DFT results

Task: estimate the HSE06 on r²SCAN geometries result for a Ga atom (neighbours O at 1.84, 1.87, 1.89 and 1.89 Å; nearest metal Ga at 3.14 Å; 2.99 Å from the defect) at an O vacancy holding one H (charge 0; as H on metal; the missing O was bonded to 2 Ga and 1 Zn; nearest metals Ga at 1.6 Å, Zn at 1.8 Å, Ga at 3.0 Å, Zn at 3.3 Å and Ga at 3.4 Å) in amorphous gallium zinc oxide with an atomic Ga:Zn ratio of 2:1 (remark: not checked against measurements; a learned potential made the glass; this method's Ga and In couplings were 30 to 70% too small in two measured radicals; the isotropic part lacks core polarization; this form is never the stable one in HSE06).
Answer: ⁶⁹Ga isotropic HFC constant 78.0 MHz, principal value of A(⁶⁹Ga) with the smallest magnitude 74.0 MHz, principal ⁶⁹Ga hyperfine coupling constant of intermediate magnitude 75.0 MHz and largest-magnitude ⁶⁹Ga A-tensor principal component 87.0 MHz

Task: estimate the HSE06 on r²SCAN geometries result for a Ga atom (neighbours O at 1.80, 1.89 and 1.90 Å; nearest metal Zn at 2.66 Å; 1.83 Å from the defect) with the most spin in its sphere at an O vacancy with one H 3.4 Å away (charge 0; as H on metal; the missing O was bonded to 1 Ga and 3 Zn; the metals nearest to the vacant site are Zn at 1.7 Å, Ga at 1.8 Å, Zn at 2.0 Å, In at 3.2 Å and Ga at 3.5 Å) in amorphous In-Ga-Zn oxide (In:Ga:Zn = 3:2:1) (remark: not checked against measurements; a learned potential made the glass; this method's Ga and In couplings were 30 to 70% too small in two measured radicals; the isotropic part lacks core polarization; this form is never the stable one in HSE06).
Answer: ⁶⁹Ga isotropic HFC constant 1695 MHz, principal value of A(⁶⁹Ga) with the smallest magnitude 1616 MHz, principal ⁶⁹Ga hyperfine coupling constant of intermediate magnitude 1620 MHz and largest-magnitude ⁶⁹Ga A-tensor principal component 1850 MHz

Task: estimate the DFT (r2SCAN) result for a Ga atom (neighbours O at 1.79, 1.81, 1.85 and 1.86 Å; nearest metal Ga at 3.16 Å; 2.74 Å from the defect) at an O vacancy holding one H (charge 0; as H on metal; the missing O was bonded to 3 Ga; nearest metals Ga at 1.6 Å, Ga at 2.2 Å, Ga at 2.6 Å, Ga at 2.8 Å and Ga at 3.1 Å) in amorphous indium gallium oxide with an atomic In:Ga ratio of 1:2 (remark: not checked against measurements; a learned potential made the glass; this method's Ga and In couplings were 30 to 70% too small in two measured radicals; the isotropic part lacks core polarization; this form is never the stable one in HSE06).
Answer: ⁶⁹Ga isotropic HFC constant -22.6 MHz, principal value of A(⁶⁹Ga) with the smallest magnitude -22.1 MHz, principal ⁶⁹Ga hyperfine coupling constant of intermediate magnitude -22.3 MHz and largest-magnitude ⁶⁹Ga A-tensor principal component -23.5 MHz

Q: What does LAK on r²SCAN geometries give for a Ga atom (neighbours O at 1.80, 1.83, 1.88 and 1.93 Å; nearest metal Zn at 2.85 Å; 6.35 Å from the defect) at an O vacancy holding one H (charge 0; as H on metal; the missing O was bonded to 1 Ga and 3 Zn; nearest metals Ga at 1.7 Å, Zn at 2.0 Å, Zn at 2.8 Å, Zn at 3.1 Å and Ga at 3.5 Å) in amorphous gallium zinc oxide with an atomic Ga:Zn ratio of 1:2 (remark: not checked against measurements; a learned potential made the glass; the structure isn't a minimum in HSE06; it may ionize in a larger cell; the isotropic part lacks core polarization; this form is never the stable one in HSE06)?
A: The ⁶⁹Ga isotropic HFC constant is 59.0 MHz, the principal value of A(⁶⁹Ga) with the smallest magnitude is 57.6 MHz, the principal ⁶⁹Ga hyperfine coupling constant of intermediate magnitude is 59.1 MHz and the largest-magnitude ⁶⁹Ga A-tensor principal component is 60.5 MHz.

Q: What does HSE06 on r²SCAN geometries give for a Ga atom (neighbours O at 1.81, 1.82, 1.86 and 1.88 Å; nearest metal Zn at 2.87 Å; 4.73 Å from the defect) at an O vacancy holding one H (charge 0; as H on metal; the missing O was bonded to 1 Ga and 2 Zn; nearest metals Ga at 1.8 Å, Zn at 1.9 Å, Zn at 1.9 Å, Zn at 3.2 Å and Zn at 3.3 Å) in amorphous Ga-Zn oxide (Ga:Zn = 1:5) (remark: not checked against measurements; a learned potential made the glass; it may ionize in a larger cell; this method's Ga and In couplings were 30 to 70% too small in two measured radicals; the isotropic part lacks core polarization; this form is never the stable one in HSE06)?
A: The ⁶⁹Ga isotropic HFC constant is 40.3 MHz, the principal value of A(⁶⁹Ga) with the smallest magnitude is 38.5 MHz, the principal ⁶⁹Ga hyperfine coupling constant of intermediate magnitude is 39.0 MHz and the largest-magnitude ⁶⁹Ga A-tensor principal component is 43.3 MHz.

Task: estimate the HSE06 on r²SCAN geometries result for a Ga atom (neighbours O at 1.78, 1.84, 1.86 and 1.97 Å; nearest metal Ga at 2.94 Å; 3.69 Å from the defect) at an O vacancy with one H 3.6 Å away (charge 0; as H on metal; the missing O was bonded to 1 In, 2 Ga and 1 Zn; the metals nearest to the vacant site are Ga at 1.8 Å, Zn at 2.7 Å, Ga at 3.0 Å, Ga at 3.4 Å and Ga at 3.7 Å) in low-density amorphous InGaZnO4 (4.75 g/cm³) (remark: not checked against measurements; a learned potential made the glass; this method's Ga and In couplings were 30 to 70% too small in two measured radicals; the isotropic part lacks core polarization; this form is never the stable one in HSE06).
Answer: ⁶⁹Ga isotropic HFC constant 45.5 MHz, principal value of A(⁶⁹Ga) with the smallest magnitude 42.2 MHz, principal ⁶⁹Ga hyperfine coupling constant of intermediate magnitude 42.4 MHz and largest-magnitude ⁶⁹Ga A-tensor principal component 51.8 MHz

Q: What does LAK on r²SCAN geometries give for a Ga atom (neighbours O at 1.82, 1.87, 1.94 and 1.99 Å; nearest metal Ga at 2.91 Å; 2.08 Å from the defect) at an O vacancy with one H 2.7 Å away (charge 0; as H on metal; the missing O was bonded to 2 In and 2 Ga; the metals nearest to the vacant site are In at 1.9 Å, Ga at 2.1 Å, In at 2.2 Å, Ga at 2.5 Å and Ga at 3.6 Å) in amorphous indium gallium oxide with an atomic In:Ga ratio of 2:1 (remark: not checked against measurements; a learned potential made the glass; the isotropic part lacks core polarization; this form is never the stable one in HSE06)?
A: The ⁶⁹Ga isotropic HFC constant is 600 MHz, the principal value of A(⁶⁹Ga) with the smallest magnitude is 564 MHz, the principal ⁶⁹Ga hyperfine coupling constant of intermediate magnitude is 566 MHz and the largest-magnitude ⁶⁹Ga A-tensor principal component is 671 MHz.

Q: What does HSE06 on r²SCAN geometries give for a Ga atom (neighbours O at 1.94, 1.94, 2.00 and 2.09 Å; nearest metal Zn at 2.90 Å; 1.97 Å from the defect) with the most spin in its sphere at an O vacancy with two H 2.4 and 2.7 Å away (charge +1; as H2; the missing O was bonded to 1 In, 1 Ga and 1 Zn; the metals nearest to the vacant site are Ga at 2.0 Å, Zn at 2.0 Å, In at 2.9 Å, Ga at 3.1 Å and Ga at 3.2 Å) in amorphous In-Ga-Zn oxide (In:Ga:Zn = 1:2:1) (remark: not checked against measurements; a learned potential made the glass; this method's Ga and In couplings were 30 to 70% too small in two measured radicals; the isotropic part lacks core polarization; this form is never the stable one in HSE06)?
A: The ⁶⁹Ga isotropic HFC constant is 2105 MHz, the principal value of A(⁶⁹Ga) with the smallest magnitude is 2033 MHz, the principal ⁶⁹Ga hyperfine coupling constant of intermediate magnitude is 2034 MHz and the largest-magnitude ⁶⁹Ga A-tensor principal component is 2247 MHz.

Q: What does DFT (r2SCAN) give for a Ga atom (neighbours O at 1.79, 1.82 and 1.84 Å; H at 1.73 Å; nearest metal Zn at 3.15 Å; 1.73 Å from the defect) at an O vacancy holding one H (charge 0; as H on metal; the missing O was bonded to 2 In and 1 Ga; nearest metals In at 1.7 Å, Ga at 2.0 Å, In at 2.2 Å, Zn at 3.8 Å and In at 3.9 Å) in amorphous In-Ga-Zn oxide (In:Ga:Zn = 2:1:1) (remark: not checked against measurements; a learned potential made the glass; it may ionize in a larger cell; this method's Ga and In couplings were 30 to 70% too small in two measured radicals; the isotropic part lacks core polarization; this form is never the stable one in HSE06)?
A: The ⁶⁹Ga isotropic HFC constant is 164 MHz, the principal value of A(⁶⁹Ga) with the smallest magnitude is 144 MHz, the principal ⁶⁹Ga hyperfine coupling constant of intermediate magnitude is 145 MHz and the largest-magnitude ⁶⁹Ga A-tensor principal component is 202 MHz.

Q: What does HSE06 on r²SCAN geometries give for a Ga atom (neighbours O at 1.86, 1.86, 1.88 and 1.90 Å; nearest metal Ga at 2.90 Å; 3.8 Å from the defect) at an O vacancy (charge +1; the missing O was bonded to 2 Ga and 1 Zn; nearest metals Ga at 1.7 Å, Zn at 1.7 Å, Ga at 2.9 Å, Ga at 3.1 Å and Ga at 3.3 Å) in amorphous multicomponent oxide with In, Ga and Zn cations in a mole ratio of 1:4:1 (remark: not checked against measurements; a learned potential made the glass; this method's Ga and In couplings were 30 to 70% too small in two measured radicals; the isotropic part lacks core polarization; this form is never the stable one in HSE06)?
A: The ⁶⁹Ga isotropic HFC constant is 49.1 MHz, the principal value of A(⁶⁹Ga) with the smallest magnitude is 46.2 MHz, the principal ⁶⁹Ga hyperfine coupling constant of intermediate magnitude is 47.8 MHz and the largest-magnitude ⁶⁹Ga A-tensor principal component is 53.5 MHz.

Task: estimate the DFT (r2SCAN) result for the metal with the most spin at an O vacancy holding one H (charge 0; with one electron trapped on metals) in amorphous gallium zinc oxide with an atomic Ga:Zn ratio of 5:1 (remark: not checked against measurements; a learned potential made the glass; this method's Ga and In couplings were 30 to 70% too small in two measured radicals; the isotropic part lacks core polarization; such forms are almost never the stable ones; some sites may ionize in a larger cell; some sites aren't minima in HSE06).
Answer: average ⁶⁹Ga A_iso over 32 sites where that is Ga 2310 MHz, minimum isotropic hyperfine coupling constant of ⁶⁹Ga over 32 sites where that is Ga 959 MHz, maximum isotropic hyperfine coupling constant of ⁶⁹Ga over 32 sites where that is Ga 4788 MHz, scatter (1σ) of the isotropic ⁶⁹Ga hyperfine coupling over 32 sites where that is Ga 1084 MHz, isotropic ⁶⁹Ga hyperfine coupling (mean over the 22 sites where it's bonded to 3 O) 2340 MHz and isotropic ⁶⁹Ga hyperfine coupling (mean over the 6 sites where it's bonded to 3 O and 1 H) 2117 MHz

Task: estimate the HSE06 on r²SCAN geometries result for a Ga atom (neighbours O at 1.88, 1.88 and 1.90 Å; nearest metal Zn at 2.98 Å; 2.13 Å from the defect) with the most spin in its sphere at an O vacancy holding one H (charge 0; as H on metal; the missing O was bonded to 2 Ga and 1 Zn; nearest metals Ga at 2.0 Å, Zn at 2.0 Å, Ga at 2.1 Å, Ga at 3.4 Å and Zn at 3.9 Å) in amorphous In-Ga-Zn oxide (In:Ga:Zn = 1:3:2) (remark: not checked against measurements; a learned potential made the glass; this method's Ga and In couplings were 30 to 70% too small in two measured radicals; the isotropic part lacks core polarization; this form is never the stable one in HSE06).
Answer: ⁶⁹Ga isotropic HFC constant 3988 MHz, principal value of A(⁶⁹Ga) with the smallest magnitude 3899 MHz, principal ⁶⁹Ga hyperfine coupling constant of intermediate magnitude 3900 MHz and largest-magnitude ⁶⁹Ga A-tensor principal component 4165 MHz

Task: estimate the HSE06 on r²SCAN geometries result for a Ga atom (neighbours O at 1.87, 1.89, 1.95 and 2.00 Å; nearest metal Ga at 2.68 Å; 3.56 Å from the defect) at an O vacancy holding one H (charge 0; as H on metal; the missing O was bonded to 1 Ga and 3 Zn; nearest metals Zn at 1.5 Å, Ga at 2.0 Å, Zn at 2.5 Å, Ga at 3.1 Å and Zn at 3.1 Å) in amorphous multicomponent oxide with In, Ga and Zn cations in a mole ratio of 1:3:6 (remark: not checked against measurements; a learned potential made the glass; this method's Ga and In couplings were 30 to 70% too small in two measured radicals; the isotropic part lacks core polarization; this form is never the stable one in HSE06).
Answer: ⁶⁹Ga isotropic HFC constant 355 MHz, principal value of A(⁶⁹Ga) with the smallest magnitude 322 MHz, principal ⁶⁹Ga hyperfine coupling constant of intermediate magnitude 324 MHz and largest-magnitude ⁶⁹Ga A-tensor principal component 420 MHz